| Compound | Space group | System | Theory | Remark | Result |
|---|---|---|---|---|---|
| V_O near the a-SiO2/β-Ga2O3(-201) interface | - | 3.0 Å from interface 2 on the β-Ga2O3 side, 4-fold Ga-coordinated site | HISS | one site in one model; includes a wider rearrangement of the stack; not converged with the cell's size; the same calculation in HSE06 missed its lab check | defect transition energy (+2/0) measured upward from the top of the β-Ga2O3 valence band 3.92 eV |
| dimerized Si(100) (2×1) with a monolayer of H, one on each dimer atom | - | C atom (in C5H12CuNO; bonded to H, O and 2 C) of the adsorbed product of the step Si-H* + Cu(dmap)2 → Si-Cu(dmap)* + Hdmap (dmap = 1-dimethylamino-2-propoxo), adsorption density 0.85 nm⁻² | PBEsol ΔSCF on r2SCAN+rVV10 geometries | its lab check passed, but had no case like this; the product may have lower forms | C 1s core-level binding energy (CLBE, from the surface's pre-adsorption vacuum level, aligned to one measured peak) 290.46 eV |
| hexagonal niobium disilicide (NbSi2) | P6_222 | tantalum in an interstitial position | DFT-r2SCAN | not checked against measurements; it pushes an atom of Nb off its site | solution energy of Ta relative to bulk Ta 4.62 eV |
| tetragonal ordered Mg0.5Zn0.5Se | P-4m2 | substitutional bismuth impurity at the magnesium site, alloy with ordered site occupancies | r2SCAN+rVV10 with HSE06 band edges | a further charge may be stable | upper limit of the stable charge-state range 1 e; lowest value of q among the stable charge states 0.00 e |
| reaction 2 Ni(EtCp)2(g) + 3/2 [AlCl3]2(g) + 5/2 H2(g) → Ni2Al3(s) + 4 cyclo[C(CHCH3)CHCHCHCH](g) + 9 HCl(g) | - | - | rev-vdW-DF2 | this method missed its lab check, putting depositions too far uphill | reaction energy without zero-point or thermal corrections 10.64 eV; reaction free energy ΔG(T = 200 °C, pi = 1 bar for each gas) 5.14 eV; reaction free energy ΔG(T = 300 °C, pi = 1 bar for each gas) 4.12 eV; reaction free energy ΔG(T = 400 °C, pi = 1 bar for each gas) 3.10 eV |
| fluorinated (-111) surface of monoclinic HfO2 with 18.3 F atoms per nm² | - | ligand transfer F* + HBr → Br* + HF, which hands Br to a top Hf atom (originally bonded to 5 F and 3 O), 1.31 nm² supercell | HSE06-D3(BJ)//r2SCAN+rVV10 | r2SCAN+rVV10 missed its lab check on barriers; a higher saddle may lie on the way; a lower path may exist; a surface atom is also pulled from its site; the saddle covers only part of the step; the starting site has a lower form; the surface is metastable, as it has a lower form | activation energy from the adsorbed state 0.77 eV; saddle-point energy relative to the separated reactants 0.38 eV |
| magnesium oxide (MgO) | - | substitutional aluminum impurity at the magnesium site next to a substitutional boron impurity at the magnesium site, charge +1, spin 1/2, about Cs symmetry, nucleus: O with 1 Al at 1.91 Å and 4 Mg at 1.99 to 2.17 Å, 2.76 Å from the atom with the most spin, mean of 2 alike | PBEsol on HSE06 geometries | - | isotropic ¹⁷O HFCC -48.0 MHz; ¹⁷O anisotropic HFCC A_aniso (A∥ = A_iso + 2A_aniso) -3.86 MHz; integrated spin magnetization in the atom's Voronoi volume 0.039 electrons |
| gaseous ZnEt2(SMe2) | - | name: (dimethyl sulfide)diethylzinc | binary-encounter-Bethe (BEB) theory on G0W0 levels//ωB97X-D3(BJ) | not checked against measurements | electron-impact total ionization cross section (TICS) at 70 eV 25.4 Å²; electron-impact total ionization cross section (TICS) at 100 eV 24.8 Å²; electron-impact total ionization cross section (TICS) at 200 eV 20.1 Å²; electron-impact total ionization cross section (TICS) at 500 eV 12.2 Å²; electron-impact total ionization cross section (TICS) at 1000 eV 7.51 Å² |
| 0.25 ML O(fcc)/Ir(111)-(2×2) | - | Br atom (in Br2Si; bonded to Si, and to Ir of the surface) of reacted SiBr4 (split into Br2Si (on Ir and O) and 2 × Br (on Ir)), adsorption density 0.98 nm⁻² | r2SCAN ΔSCF on r2SCAN+rVV10 geometries | its lab check passed, but had no case like this; other products may be lower | BE(Br 3d5/2) relative to the Fermi edge with single-line experimental calibration 68.89 eV |
| reconstructed adsorbate-free β-Si3N4(0001) | - | one impact of a neutral 50 eV Ar atom, impinging along the normal 0.1 Å from the top atom (N), path 0.10 Å from N at the top and 1.47 Å from Si sunk 0.6 Å below the top, 0 K substrate, depth positive below the host's top atom, negative above | r2SCAN molecular dynamics | one trajectory, not a mean | ΔE_pot at 39 fs 17.08 eV; ΔE_pot at 92.3 fs 28.99 eV; ΔE_pot at 137 fs 18.43 eV; ΔE_pot at 185.2 fs 13.94 eV; ΔE_pot at 216.2 fs 13.05 eV; ΔE_pot at 257.7 fs 10.78 eV |
| a-InGaZnO4 at a low density of 4.75 g/cm³ | - | Zn atom (neighbours O at 2.00, 2.00, 2.04 and 2.18 Å; H at 1.88 Å; nearest metal In at 3.14 Å; 1.88 Å from the defect) at two interstitial H from a split H2 (charge 0; as one H on metal and a hydroxyl; the metals nearest to either H are Zn at 1.9 Å, In at 1.9 Å, Ga at 2.4 Å, In at 2.5 Å and Zn at 3.2 Å) | HSE06 ΔSCF on r2SCAN geometries | not checked against measurements; a learned potential made the glass | Zn 2p core-level shift (CLS) from the mean Zn binding energy in the pristine film 0.53 eV |
| amorphous indium-zinc oxide (2:1 In:Zn) | - | O atom (bonded to 3 In and 1 Zn; 3.56 Å from the defect) at an O vacancy (charge +2; the missing O was bonded to 1 In and 3 Zn; nearest metals Zn at 1.9 Å, Zn at 2.3 Å, Zn at 2.4 Å, In at 2.5 Å and In at 3.3 Å) | LAK on r2SCAN geometries | such values missed their lab check; a learned potential made the glass | ¹⁷O quadrupole coupling C_Q (eQV_zz/h) -1.38 MHz |
| CH3CH2I(ads) → CH2CH2I(ads) + H(ads) on Ru(0001) at an I precoverage of 4.9 nm⁻² | - | supercell area of 1.02 nm² | optB88-vdW//rev-vdW-DF2 | the same calculation in rev-vdW-DF2 missed its lab check on clean surfaces' barriers | Ea from the adsorbed reactant 1.18 eV; transition-state energy referenced to the vapor-phase reactant 0.42 eV |
| hydroxylated alpha-phase Al2O3 (0001) with 15.3 × 10¹⁴ bridging OH groups per cm² | - | C atom (in C4H13AlNO; bonded to 2 H, N and C) of the adsorbed product of the step O-AlH2(NEtMe2)* + H2O → O-AlH(OH)(NEtMe2)* + H2 (earlier: AlH3(NEtMe2) binds at O-H and loses H as H2), adsorption density 0.73 nm⁻² | PBEsol ΔSCF on r2SCAN+rVV10 geometries | its lab check passed, but had no case like this; the product may have lower forms | C 1s core-level binding energy (CLBE, from the surface's pre-adsorption vacuum level, aligned to one measured peak) 290.05 eV |
| O interstitial in amorphous In-Zn-O (In:Zn = 1:1) | - | at a site where it rests at charge 0 as a peroxide ion, with O bonded to In at 2.19 Å, In at 2.23 Å, In at 2.30 Å, and O bonded to Zn at 1.99 Å, In at 2.27 Å | DD-PBE0 | a learned potential made the glass; not checked against measurements, and a related check on crystals missed; a single hole may be bound too weakly; one site in one model; includes a lasting rearrangement of the glass | effective correlation energy U_eff -0.98 eV |
| Mg3CdTe4 | P-43m | Ge on Te's site, an ordered alloy | r2SCAN+rVV10 with HSE06 band edges | spin-orbit coupling matters here, and is left out; a charge may not be stable; the host's gap may be too narrow | (+2/+1) CTL above the VBM 0.71 eV; (+2/+1) CTL below the CBM 2.04 eV; (+1/0) CTL above the VBM 0.73 eV; (+1/0) CTL below the CBM 2.03 eV |
| monoclinic zirconium dioxide | P2_1/c | substitutional selenium impurity at the oxygen site, charge +1, spin 1/2, on the O site with 3 Zr at a mean 2.09 Å, about C1 symmetry, nucleus: Zr with 6 O at 2.03 to 2.25 Å and 1 Se at 2.95 Å, 2.95 Å from the atom with the most spin | r2SCAN on HSE06 geometries | this charge is never the stable one; the isotropic part lacks core polarization; in a test radical the isotropic part was over 25% off the all-electron value | ⁹¹Zr anisotropic hyperfine coupling constant b (A∥ = a + 2b) -2.87 MHz |
| YAG garnet | - | substitutional cadmium impurity at the yttrium site, growth conditions chosen to minimise the dopant's formation energy, chemical potentials of -1.42 eV (Cd) and -8.43 eV (Y) referenced to the elements | r2SCAN with HSE06 band edges + a polaron self-interaction correction | not checked against measurements | formation energy at the VBM for charge state 0 1.63 eV |
| an Al vacancy near the interface of SiO2 on the polar faces of Al0.25Ga0.75N | - | 5.8 Å into the Al0.25Ga0.75N from interface 1, the metal face, (0001), of Al0.25Ga0.75N against SiO2, at a site bonded to 4 N | TASK | one site in one model; a metastable level in HSE06; the defect moves or rebonds away from this site; not converged with the cell's size; an unsure charge correction; the same calculation in HSE06 missed its lab check | energy of the +3/+2 transition level relative to the valence-band edge of Al0.25Ga0.75N 0.81 eV |
| bare bixbyite-type In2O3(111) | - | reaction In* + CH3SH(g) → In(SCH3)* + H* (on O) at a top In atom (originally bonded to 5 O), 1.78 nm² supercell | ωB97M-V//r2SCAN+rVV10 | not checked against measurements; a state may be metastable | energy change on ligand uptake -1.53 eV |
| atomic Rh on RhSi(011) (MnP prototype, axes b < a < c, Si-terminated) precovered with 2.5 Cl per square nanometre | - | supercell area of 1.58 nm² | rev-vdW-DF2 | - | q_ads (Bader) -0.58 e; work-function difference between the surface with and without the adsorbate -0.15 eV; top harmonic vibrational frequency of the adsorbed species 189 cm^-1 |
| SiH2I2 on the Ni/Si-terminated (111) surface of NiSi at an initial Cl coverage of 6.9 atoms nm⁻² | - | supercell area of 1.16 nm² | rev-vdW-DF2 | this method missed its lab check on clean surfaces; it may split as it lands; an adsorbed state may be short-lived; it binds differently on the clean surface | shift in adsorption energy vs. the clean surface (positive if weaker) 0.21 eV |
| gas-phase dissociation SeMe(tBu) → Se(tBu) + CH3 | - | - | PBE0-D3(BJ)//ωB97X-D3(BJ) | not checked against measurements | BDE at 0 K 2.63 eV |
| the second intermediate in the aqueous cleavage of the Si-N bond of SiF3-N(CH3)2 (a cluster model of SiCN) by F⁻ | - | 3 further explicit waters, etchant at 1 mol/L, associative path; at this point: adduct | ωB97M-V/SMD//B3LYP-D4 | - | WBI(Si–N_leaving) 0.58; IAO-derived charge of the silicon center 1.93 e; partial charge on the leaving nitrogen from intrinsic atomic orbital analysis -0.66 e; Wiberg bond index of the newly formed Si–O bond 0.35 |
| F/NiSi2(111) with Si termination, F present as an atomic layer | - | fluorine coverage 5.9 nm⁻² | BEEF-vdW on rescaled rev-vdW-DF2 geometries | the same calculation in rev-vdW-DF2 missed its lab check on pure metals | average binding energy per F with μ_F = E(HF, g) − ½ E(H2, g), negative if exothermic -1.35 eV |
| charge-compensated Ho-doped tetragonal ZrO2 (P42/nmc) with Ho on 18.8% of cation sites and vacancies on 4.69% of O sites | - | no applied stress, one SQS realization with cell contents Zr26Ho6O61 | DFT (LDA) | not checked against measurements; nearer to cubic than to tetragonal | min(apc, bpc, cpc) 5.081 Å; intermediate-length cell edge in the pseudocubic setting 5.085 Å; longest pseudocubic lattice parameter 5.085 Å |
| interstitial hydrogen near the interface between Al2O3 and Ge(001) | - | 0.7 Å into the amorphous Al2O3 from interface 1, the upper (001) face of Ge against Al2O3, bonded to 1 O at charge +1, bonded to 1 O at charge -1, Fermi level at the VBM of Ge, against H2 molecules | HISS | one site in one model; its depth differs with its charge; not checked against measurements | formation energy, charge state +1 -2.07 eV |
| interstitial H in amorphous In-Mg-Zn oxide (In:Mg:Zn = 3:1:2) | - | - | HISS | a learned potential made the glass; not checked against measurements | standard deviation over sites of the lowest single-hop barrier for proton transfer to another O, charge +1 0.22 eV |
| A-type lanthana | - | substitutional nitrogen impurity at the oxygen site next to a substitutional strontium impurity at the lanthanum site, charge +3, spin 1/2, on the O site with 4 La at a mean 2.39 Å, about C1 symmetry, nucleus: La with 6 O at 2.34 to 2.64 Å and 1 N at 3.29 Å, 3.29 Å from the atom with the most spin | PBEsol on HSE06 geometries | the isotropic part lacks core polarization | isotropic HFCC for lanthanum-139 10.7 MHz; anisotropic ¹³⁹La hyperfine coupling constant b (A∥ = a + 2b) 2.09 MHz |
| the aqueous cleavage of the Si-N bond of Si(OSi(OH)3)(OH)2-NHSiH3 (a cluster model of nitride with silica on it) by two HF | - | 3 further explicit waters, etchant at 1 mol/L, its parts already together, associative path | r2SCAN-D4/SMD//B3LYP-D4 | this method missed its lab check | ΔGRC relative to isolated reactants (T = 25 °C) 7.8 kJ/mol; relative Gibbs energy of TS1 (Si-F bond forming and H transfer, 25 °C, separated reactants taken as zero) 26.1 kJ/mol; relative Gibbs energy of the intermediate adduct (25 °C, separated reactants taken as zero) -19.7 kJ/mol; Gibbs free energy of TS2 (Si–N bond cleavage) relative to the separated reactants at 25 °C -15.7 kJ/mol; relative Gibbs energy of the post-reaction complex (25 °C, separated reactants as zero) -62.4 kJ/mol |
| tetragonal molybdenum disilicide (MoSi2) | I4/mmm | P bound to the Si vacancy | DFT-r2SCAN | not checked against measurements | log10 of the vacancy concentration per host atom required to trap 50% of the P at 100 °C -105.4; log10 of the vacancy concentration per host atom required to trap 50% of the P at 400 °C -58.3; log10 of the vacancy concentration per host atom required to trap 50% of the P at 800 °C -36.5 |
| bare Ni(111) surface | - | ordered monolayer of the sulfonic acid C4H10O3S (R-SO3H → RSO3* + ½ H2, R = butyl), molecular coverage 4.81 nm⁻², 1 per periodic cell | BEEF-vdW on rev-vdW-DF2 geometries | this kind of calculation missed its lab check; such changes were mostly too negative | work function difference (coated minus uncoated) -0.46 eV |